Simulation summary

* Sr(ClO₄)₂·4H₂O (P1̄): r2SCAN+rVV10 shifted to the HSE06 gap zero-frequency electronic refractive index 1.54, high-frequency dielectric constant 2.38, n at 589 nm 1.55, zero-frequency electronic birefringence Δn(0) 0.015, birefringence (λ = 589 nm) 0.015, V-number 81
* KNpPuCl6 (P-31c): r2SCAN+rVV10 shifted to the HSE06 gap zero-frequency electronic refractive index 1.98, high-frequency dielectric constant 3.90, n at 589 nm 1.74, zero-frequency electronic birefringence Δn(0) 0.513, birefringence (λ = 589 nm) 0.447, direct absorption onset at α = 1 μm⁻¹ 1.43 eV
* Ga₂GeS (I4̄2d): r2SCAN shifted to the HSE06 gap zero-frequency electronic refractive index 3.21, high-frequency dielectric constant 10.3, n at 589 nm 3.91, zero-frequency electronic birefringence Δn(0) 0.116, birefringence (λ = 589 nm) 0.394, direct absorption onset at α = 1 μm⁻¹ 1.69 eV
* Cs3HoSc2Te6 (C2/m): r2SCAN+rVV10 shifted to the HSE06 gap zero-frequency electronic refractive index 2.57, high-frequency dielectric constant 6.62, n at 589 nm 3.00, zero-frequency electronic birefringence Δn(0) 0.153, birefringence (λ = 589 nm) 0.376, direct absorption onset at α = 1 μm⁻¹ 2.36 eV
* NaVTeO5 (P21/c): r2SCAN shifted to the HSE06 gap zero-frequency electronic refractive index 2.03, high-frequency dielectric constant 4.11, n at 589 nm 2.09, zero-frequency electronic birefringence Δn(0) 0.076, birefringence (λ = 589 nm) 0.075, V-number 23
* Cs2CuF4 (Cmce): r2SCAN shifted to the HSE06 gap zero-frequency electronic refractive index 1.52, high-frequency dielectric constant 2.31, n at 589 nm 1.53, zero-frequency electronic birefringence Δn(0) 0.007, birefringence (λ = 589 nm) 0.010, V-number 63
* MnOF (C2/m): r2SCAN+U shifted to the HSE06 gap zero-frequency electronic refractive index 1.97, high-frequency dielectric constant 3.86, n at 589 nm 2.03, zero-frequency electronic birefringence Δn(0) 0.476, birefringence (λ = 589 nm) 0.529, V-number 19
* CuPmCaSe₃ (P2₁/m): r2SCAN+rVV10 shifted to the HSE06 gap zero-frequency electronic refractive index 2.61, high-frequency dielectric constant 6.83, n at 589 nm 2.87, zero-frequency electronic birefringence Δn(0) 0.078, birefringence (λ = 589 nm) 0.120, direct absorption onset at α = 1 μm⁻¹ 2.03 eV